SiF4 adsorbed on OH-terminated amorphous InGaZnO4 (6.9 OH nm⁻²), not dissociated, surface concentration 0.86E14 cm-2 | rev-vdW-DF2//r²SCAN+rVV10 (remark: not checked against measurements; one small patch, and a learned potential made the glass; the surface is metastable, as it has a lower form; a bond of the surface opens) | adsorption energy (negative if bound) -1.04 eV
F-terminated MgO(111) (initial bridging fluorine coverage 13.1 nm⁻²) with 6.6 O per nm² exchanged for 2 F each, surface area of 0.92 nm² per cell | r²SCAN+rVV10 (remark: a rebuilt layer, which a real surface needn't reach) | shift of the vacuum level from the unmodified surface (against the potential deep in the slab) 0.53 eV
MoO2Cl2 on an initially clean (10-10) surface of GaN, coverage 1.01 per nm², reacted: split into MoO2Cl (on Ga and N) and Cl (on Ga), 1 Mo-Cl bond opened | HSE06-D3//r²SCAN+rVV10 (remark: not checked against measurements; other products may be lower) | reactive adsorption energy from the gas (negative if exothermic) -3.87 eV
reaction 2/3 Ru3(CO)12(g) + 6 SiH2I2(g) → Ru2Si3(s) + 3 SiI4(g) + 8 CO(g) + 6 H2(g) | r²SCAN+rVV10//rev-vdW-DF2 (remark: this method missed its lab check, putting depositions too far uphill) | electronic reaction energy 3.36 eV | reaction free energy with each gas at 1 bar (200 °C) -3.28 eV | reaction free energy with each gas at 1 bar (300 °C) -4.52 eV | reaction free energy with each gas at 1 bar (400 °C) -5.76 eV
SiH3* on Ni/Si-terminated NiSi(111) with Si* preadsorbed at 2.6 nm⁻², in-plane cell area 1.16 nm² | rev-vdW-DF2 | shortest bond from adsorbate Si to surface Si 2.36 Å | Si-H bond length within the adsorbate 1.49 Å
single Li atom on freestanding 1H-phase TaS2 monolayer with two S vacancies on opposite faces at nearest sites | r²SCAN+rVV10 on rev-vdW-DF2 geometries (remark: not checked against measurements; assumes that the spin changes freely; noisy, as this method makes the sheet falsely magnetic) | barrier to pass through the sheet from where it lands 2.95 eV
Ni3Si [Pm-3m], intrinsic superlattice stacking fault (S-ISF) on (111), one half-crystal displaced by 1/3[-1-12] relative to the other | r2SCAN (remark: rough) | expansion normal to the fault -0.01 Å
near-interfacial V_O in an amorphous Al2O3/SiO2 bilayer, both layers amorphous, 2.6 Å deep in the a-Al2O3 layer measured from interface 1, bonded to 3 Al | r2SCAN (remark: one site in one model; the same calculation in HSE06 missed its lab check) | transition level above valence band of amorphous Al2O3 (+1/0) 3.11 eV